Formula	Case	Method	Remark	Result
the reaction TiCpCl* → TiCl* + (Cp)* on Si-terminated C49-TiSi2(021) (axes a < c < b)	-	harmonic transition-state theory on RPBE//rev-vdW-DF2	the barrier may be far too high, as the path may not begin at the reactant's lowest pose; DFT didn't follow the whole path	log10 of the backward rate constant in s⁻¹ (300 °C, per site at unit coverages) 10.7
otherwise H-passivated 4H-SiC(000$\bar{1}$) surface with bilayer-high steps	reaction SiH2(g) → SiH2* (addition to dangling bonds; the Si atom bridges the two sites) at two neighbouring atoms of a step's edge (bare Si and bare Si), 2.62 nm² slab cell	r2SCAN+rVV10	a structure isn't fully relaxed; its electronic state is in doubt	zero-point correction to the reaction energy (from the separated reactants to the product) 0.18 eV